DFT results

formula, space group, system, theory, remark, result
orthorhombic NiSi, "Pnma, No. 62", "diffusion of interstitial S, host Ni pushed off its site and replaced by S in the relaxed initial state", r²SCAN+rVV10 on rescaled r²SCAN geometries, "not checked against measurements; the small cell strains the saddle, raising its energy; the barrier within one plane is at rougher settings; an unconverged hop may be higher; a lower path may have been missed", migration barrier for diffusion within the (100) plane (without zero-point energy) 1.51 eV; migration barrier for diffusion within the (100) plane (with zero-point energy from r2SCAN) 1.51 eV
orthorhombic Ni2Si, "Pnma, No. 62", diffusion of interstitial H, r2SCAN meta-GGA, not checked against measurements; reaching this path from the most stable site may cost more, migration barrier for diffusion within the (100) plane (without zero-point energy) 0.48 eV; migration barrier for diffusion within the (100) plane (with zero-point energy) 0.50 eV
orthorhombic IrSi, "Pnma, No. 62", diffusion of interstitial C, r²SCAN+rVV10 on rescaled r²SCAN geometries, not checked against measurements, migration barrier for diffusion within the (100) plane (without zero-point energy) 1.60 eV; migration barrier for diffusion within the (100) plane (with zero-point energy from r2SCAN) 1.58 eV
orthorhombic MoN, "Pnma, No. 62", diffusion of interstitial H, r²SCAN+rVV10 on rescaled r²SCAN geometries, not checked against measurements, migration barrier for diffusion within the (100) plane (without zero-point energy) 0.64 eV; migration barrier for diffusion within the (100) plane (with zero-point energy from r2SCAN) 0.67 eV